{"compound": "Ba2HgO3", "space_group": "Immm", "method": "r2SCAN+rVV10", "mass density [g/cc]": 7.66, "decomposition energy (negative if stable) [meV per atom]": 77, "E_coh [eV/atom]": 4.35}